Task: estimate the r²SCAN result for interstitial oxygen at the (221)[1-10] Σ9 symmetric tilt grain boundary of CsCl-type RuAl (lowest-energy interstitial site, one solute atom per 0.80 nm²) (remark: not checked against measurements).
Answer: energy of the segregated solute minus that of the solute at an interstitial site in bulk RuAl -1.29 eV